Computed values

formula, symmetry, method, remark, result
orthorhombic ScVP, Pnma, DFT-r2SCAN, the magnetic order is undecided, largest atomic moment 0.35 μB; magnetisation 0.00 T; size of the spin polarisation at Fermi level 0.00 %; lead of parallel spins over the best other order 0.0 meV per magnetic atom
kesterite-type Cu₂ZnGeSe₄, -, DFT-r2SCAN, -, bulk modulus 68 GPa